Computed values

* disilicon dinitride oxide (Cmc2₁), B substituting for O (B_{O}): DD-RSH-CAM (remark: a further charge may be stable) upper limit of the stable charge-state range 3 e, lowest value of q among the stable charge states -2 e
* ordered Hf₀.₅Zr₀.₅O₂ (P1̄), W substituting for Zr (W_{Zr}), an ordered alloy: HSE upper limit of the stable charge-state range 2 e, lowest value of q among the stable charge states -1 e